First-principles data

Q: What does PBEsol give for a nitrogen-on-oxygen substitution in ilmenite LN (1 in every 24 substituted)?
A: The ΔE$_{sub}$ is 5.40 eV.

Q: What does PET-OMat-S (machine-learned potential) give for a lead-on-aluminum substitution (next to 1 Co) in trigonal CoAg$_{3}$Al$_{6}$ (space group P3m1, #156) (1 in every 18 substituted)?
A: The ΔE$_{sub}$ is 1.25 eV.